Computed values

compound; space group; method; result
Cr₂Ru₅Rh₅; Pmmm; rVV10; density of states within about 0.4 eV of the Fermi level 1.171 states/eV per atom
Sc₄AsS₄; C2/m; DFT-r2SCAN; density of states within about 0.2 eV of the Fermi level 0.260 states/eV per atom